Q: What does HSE06 with spin–orbit coupling give for holes in YSeF [P21/m]?
A: The highest power factor normalised by the relaxation time at 300 K is 4.0 ×10¹⁰ W/(m K² s), the highest power factor normalised by the relaxation time at 600 K is 8.2 ×10¹⁰ W/(m K² s) and the highest power factor normalised by the relaxation time at 900 K is 12 ×10¹⁰ W/(m K² s).

Q: What does r2SCAN+rVV10 give for GaAlBi2 [R3m, no. 160]?
A: The average on-site harmonic force constant for gallium is 108 N/m, the average on-site harmonic force constant for aluminum is 115 N/m and the average on-site harmonic force constant for bismuth is 127 N/m.